Simulation summary

compound & symmetry & method & cell volume per atom [Å^3/atom] \\
\hline
Cd$_{4}$Se$_{2}$TeS & Pm, monoclinic & GGA-PBE & 30.3 \\